1. Sr3CuFe2O6 (space group Pmmm), As substituting for O (site 1 of 4), 16.7% As: DFT (PBEsol) a 3.404 Å, b 3.898 Å, unit-cell parameter c 13.75 Å, average nearest-neighbor distance at the 2-coordinate dopant site 2.255 Å, change in average atomic volume 15.40 %
2. YSc2AlN4 (space group R3m): DFT (PBEsol) a 3.175 Å, unit-cell parameter c 30.87 Å, mass density 4.839 g/cm3, mean distance to the closest neighbouring atom 2.215 Å, average nearest-neighbor distance around Sc (CN = 6) 2.241 Å
3. epsilon-GaTe (space group P-6m2), Ge-for-Ga substitution (site 1 of 2), 1 of 16 replaced: PBE+D3(BJ) a 4.092 Å, unit-cell parameter c 16.49 Å, average nearest-neighbor distance at the 4-coordinate dopant site 2.688 Å, change in average atomic volume 0.317 %
4. Zr$_{2}$CN (space group R-3m): DFT (PBEsol) a 3.264 Å, unit-cell parameter c 16.00 Å, mass density 7.036 g/cm3, mean distance to the closest neighbouring atom 2.305 Å, shortest interatomic distance 2.302 Å
5. NiO (space group R-3m): DFT (PBEsol) a 2.923 Å, unit-cell parameter c 7.088 Å [experiment: a = 4.18 Å (NaCl type, rhombohedrally distorted)]
6. GaInO$_{3}$ (space group R32): DFT (PBEsol) a 5.284 Å, unit-cell parameter c 13.92 Å
7. NiPtTi$_{2}$Si$_{2}$ (space group P2$_{1}$/m): DFT (PBEsol) a 6.208 Å, b 3.707 Å, unit-cell parameter c 7.135 Å, mass density 8.206 g/cm3, mean distance to the closest neighbouring atom 2.401 Å, interaxial angle β in the conventional cell 90.37 °
8. BiMg (space group P-6m2): DFT (PBEsol) a 3.647 Å, unit-cell parameter c 4.635 Å, mass density 7.257 g/cm3, mean distance to the closest neighbouring atom 3.131 Å, shortest interatomic distance 3.131 Å